## melt-quenched amorphous InGaZnO4 (quench rate 3 K/ps), O atom (bonded to 2 Ga and 2 Zn; to 1 In, 1 Ga and 1 Zn without the defect; 2.33 Å from the defect) at interstitial H (charge -1; as a hydroxyl; nearest metals Ga at 2.4 Å, In at 2.6 Å, Ga at 2.7 Å, Ga at 2.9 Å and Zn at 3.1 Å)
r2SCAN results
remark: not checked against measurements; a learned potential made the glass; metals trap two of the electrons, and in HSE06 such forms are almost never as stable as charge +1; without the cell's charged background, about 0.2 eV higher per unit of positive charge; with the core hole its sign may differ
initial-state O 1s core-level binding energy shift relative to the O average in the defect-free film: -0.13 eV
initial-state O 1s core-level binding energy shift relative to the same atom in the defect-free structure: -0.23 eV